First-principles data

Sn7Si5 (P3m1) by GFN1-xTB (tight binding) -> mean atomic volume 28.2 Å^3/atom
epsilon-W2C, biaxially strained by -2.25% in the (0001) plane by PBEsol -> theoretical energy gap 0.00 eV [expt.: unstrained W2C (orthorhombic, Pbcn): band gap = 0 eV (metallic, no gap)]
TaC (F-43m) by PBEsol -> elastic tensor component C44 88.14 GPa, ν (Hill average) 0.344, vL (polycrystal) 5.480 km s⁻¹, polycrystalline transverse sound velocity 2.675 km s⁻¹, ΘD (elastic) 373.2 K [expt.: TaC (Fm-3m): Poisson's ratio = 0.24 (298 K); TaC (phase not stated): Debye temperature = 489 K (powder, 7 to 273 K, bulk particles about 300 nm in size, X-ray diffraction)]
Na2Ag2SeTe (P4mm) by PBEsol (remark: doubtful: it includes the strain energy of another functional's geometry) -> E_f -0.56 eV/atom
SnGe (C2/m) by PBE (remark: doubtful) -> Fermi velocity averaged over the Fermi surface 8.699 10⁵ m/s
HfTi2SiO8 (Pmmm), pressurized to 7.5 GPa by LAK -> mean atomic volume 10.3 Å^3/atom
CoNi3GeSi3 (Pm), biaxially strained by +3% in the (010) plane by GFN1-xTB (tight binding) (remark: doubtful: it relaxed to a cell whose proportions differ from the given one's by over 8%) -> total energy per atom referenced to zero strain 8.364 meV/atom, half-trace of the in-plane stress tensor (compression negative) 3.260 GPa
PrFeS3 (Pm-3m) by r2SCAN -> density of states within about 0.2 eV of the Fermi energy 1.990 states/eV per atom, spin polarisation of the electronic states near the Fermi level 57.87 %, maximum atom-resolved spin moment 2.791 μB
In2SeS, sheet, in-plane εxx = εyy = +1.5% by HSE06@PBE (remark: doubtful) -> E_vac − E_CBM 4.43 eV
KLiBr3 (R-3c) by PBE -> density of states within about 0.2 eV of the Fermi energy 1.107 states/eV per atom
Hf3Si3N8 (R3) by HSE06 -> theoretical energy gap 3.91 eV
Pb2ZrTiO6 (Pmm2), biaxially strained by -1.2% in the (010) plane by r2SCAN+rVV10 (remark: doubtful) -> hole conductivity effective mass (directional harmonic mean) 0.574 m_e